DFT results

Mg2Ga (P63/mmc), Ca substituting for Mg, 1 in 36 by MS0 → electronic density of states near the Fermi level (within about 0.4 eV) 0.377 states/eV per atom